Task: estimate the HSE06 + one-dimensional multiphonon theory result for the O_i–N_i complex in silicon (net spin 0 μB at charge +1 and 1 μB at charge 0) (remark: one charge is never the lowest (negative U); one vibration describes it poorly; such values missed their lab check badly, and real capture can be far faster).
Answer: hole capture cross-section σp at 300 K via direct multiphonon emission, defect charge q = 0 before capture 3.5e-18 cm², hole capture cross-section σp at 150 K via direct multiphonon emission, defect charge q = 0 before capture 5.6e-19 cm², hole capture cross-section σp at 450 K via direct multiphonon emission, defect charge q = 0 before capture 1.4e-17 cm², hole trapping coefficient at 300 K via direct multiphonon emission, trap charge state 0 prior to capture 5.5e-11 cm³/s and Ea(σp) near 300 K, q = 0 before capture 0.08 eV

Task: estimate the DD-r2SCAN + one-dimensional multiphonon theory with HSE06 coupling result for the P_Si–C_Si complex in 4H-silicon carbide (on the quasi-cubic site of Si and the quasi-cubic site of Si, net spin 0 μB at charge +1 and 1 μB at charge 0) (remark: one charge is never the lowest (negative U); from an extrapolated curve; other routes probably dominate; such values missed their lab check badly, and real capture can be far faster).
Answer: direct NMP electron capture cross section, 300 K, charge state +1 1.9e-16 cm²

Q: What does HISS + one-dimensional multiphonon theory with HSE06 coupling give for interstitial Pt in α-Al2O3 (space group R-3c) (net spin 1 μB at charge -1 and 0 μB at charge -2, in a metastable form at charge -1) (remark: one charge is never the lowest (negative U); one vibration describes it poorly; depends on where the coupling is taken; such values missed their lab check badly, and real capture can be far faster)?
A: The direct NMP electron capture cross section, 300 K, charge state -1 is 2.9e-21 cm².

Q: What does DD-r2SCAN + one-dimensional multiphonon theory with HSE06 coupling give for Li on Ga's site next to interstitial Be in wurtzite GaN (space group P63mc) (net spin 1 μB at charge +1 and 0 μB at charge 0) (remark: it has rearranged away from the named sites; the same atoms are lower as another defect; from an extrapolated curve; near or past the s-wave limit, so it only shows fast capture; such values missed their lab check badly, and real capture can be far faster)?
A: The hole capture cross-section σp at 300 K via direct multiphonon emission, defect charge q = 0 before capture is 6.5e-14 cm².

Task: estimate the HSE06 + one-dimensional multiphonon theory result for the Va_O–F_O complex in α-quartz silica (space group #154) (net spin 1 μB at charge 0 and 0 μB at charge -1, in a metastable form at charge 0) (remark: it has rearranged away from the named sites; one vibration describes it poorly; near or past the s-wave limit, so it only shows fast capture; such values missed their lab check badly, and real capture can be far faster).
Answer: direct NMP electron capture cross section, 300 K, charge state 0 2.5e-13 cm², direct NMP electron capture cross section, 150 K, charge state 0 3.5e-13 cm², direct NMP electron capture cross section, 450 K, charge state 0 2e-13 cm², electron capture coefficient Cn at 300 K by direct multiphonon capture, initial charge state 0 4.2e-06 cm³/s and Ea of the electron capture cross section around 300 K, defect initially in charge state 0 -0.01 eV

Q: What does HSE06 + one-dimensional multiphonon theory give for the Co_Ti defect in anatase titanium dioxide (space group #141) (net spin 1 μB at charge 0 and 2 μB at charge -1, in a metastable form at charge -1) (remark: the same atoms are lower as another defect; a lower electronic state was found; the host also self-traps holes; other routes probably dominate; such values missed their lab check badly, and real capture can be far faster)?
A: The hole capture cross-section σp at 300 K via direct multiphonon emission, defect charge q = -1 before capture is 1.1e-16 cm², the hole capture cross-section σp at 150 K via direct multiphonon emission, defect charge q = -1 before capture is 1.9e-16 cm², the hole capture cross-section σp at 450 K via direct multiphonon emission, defect charge q = -1 before capture is 9.2e-17 cm², the hole trapping coefficient at 300 K via direct multiphonon emission, trap charge state -1 prior to capture is 1.1e-09 cm³/s and the Ea(σp) near 300 K, q = -1 before capture is -0.02 eV.

Task: estimate the HSE06 + one-dimensional multiphonon theory result for the As_Ga defect in monoclinic gallium(III) oxide (on the Ga site with 4 O neighbours at a mean 1.84 Å, net spin 0 μB at charge +2 and 1 μB at charge +1) (remark: one charge is never the lowest (negative U); from an extrapolated curve; other routes probably dominate; such values missed their lab check badly, and real capture can be far faster).
Answer: direct NMP electron capture cross section, 300 K, charge state +2 4.4e-15 cm², direct NMP electron capture cross section, 150 K, charge state +2 2.9e-16 cm², direct NMP electron capture cross section, 450 K, charge state +2 2e-14 cm², electron capture coefficient Cn at 300 K by direct multiphonon capture, initial charge state +2 9.8e-08 cm³/s and Ea of the electron capture cross section around 300 K, defect initially in charge state +2 0.11 eV

Task: estimate the HSE06 + one-dimensional multiphonon theory result for the Va_O–Y_Zr complex in HZO (space group #7) (on the O site with 1 Hf + 2 Zr neighbours at a mean 2.11 Å, net spin 1 μB at charge 0 and 0 μB at charge -1, in a metastable form at charge -1) (remark: the pair isn't bound at some charges; such values missed their lab check badly, and real capture can be far faster).
Answer: direct NMP electron capture cross section, 300 K, charge state 0 1.6e-15 cm², direct NMP electron capture cross section, 150 K, charge state 0 1.9e-15 cm², direct NMP electron capture cross section, 450 K, charge state 0 1.5e-15 cm², electron capture coefficient Cn at 300 K by direct multiphonon capture, initial charge state 0 1.4e-08 cm³/s and Ea of the electron capture cross section around 300 K, defect initially in charge state 0 0.00 eV